Simulation summary

| formula | symmetry | method | result |
|---|---|---|---|
| monoclinic KCrP2Se7 | C2 | r2SCAN+rVV10 | m*_h (∥ [101]) 0.73 m_e; hole effective mass at 19° from [10−1] 9.7 m_e; hole effective mass along the b axis 24 m_e |
| MgZn2Ga | P4/mmm | r2SCAN meta-GGA | V/N 16.2 A^3/atom |
| triclinic C10H12AgN3O6 | P-1 | r2SCAN+rVV10 | conduction-band effective mass 3.60 m_e |
| monoclinic La3PdGa3 | C2/m | r2SCAN meta-GGA | ΔE_f -0.75 eV per atom |
| triclinic CoTi(PO4)2 | P-1 | r2SCAN+U | C45 -0.4 GPa; C46 -3.2 GPa; C56 0.5 GPa |
| monoclinic ZnSbO2Br | P21/m | r2SCAN+rVV10 | theoretical energy gap 2.86 eV |
| monoclinic Tl2CaNb2O7 | C2/m | r2SCAN+SOC | energy separation of the spin-split valence bands 0.00 meV; spin-splitting coefficient α_VB 0.00 eV Å; magnitude of the conduction-band spin splitting 0.00 meV; conduction band spin splitting parameter α_c 0.00 eV Å |
| orthorhombic Bi2HfS5 | Cmcm | r2SCAN+rVV10 | number of electrons in occupied 6s states per Bi atom 1.9; centroid of the occupied Bi 6s PDOS (E_VBM = 0) -10.10 eV; number of electrons in occupied 6p states per Bi atom 2.1; number of electrons in occupied 5d states per Hf atom 2.6; number of electrons in occupied 3p states per S atom 4.7; centroid of the occupied S 3p PDOS (E_VBM = 0) -2.53 eV |